crystal & system & method & remark & principal ¹⁷⁷Hf hyperfine value (smallest in size) [MHz] & principal ¹⁷⁷Hf hyperfine value (middle in size) [MHz] & principal ¹⁷⁷Hf hyperfine value (largest in size) [MHz] \\
\hline
ferroelectric orthorhombic HfO₂ & complex formed by an O monovacancy and F on the O site, charge 0, spin 1/2, on the O site with 3 Hf at a mean 2.10 Å and the O site with 4 Hf at a mean 2.18 Å, about C1 symmetry, nucleus: Hf with 6 O at 2.06 to 2.22 Å, 3.25 Å from the atom with the most spin & DFT-HSE06 & hardly checked against measurements for such a metal; the electron may be partly the host's own; the orbital term is left out, and may be large; the isotropic part lacks core polarization & 5.98 & -7.46 & -14.0 \\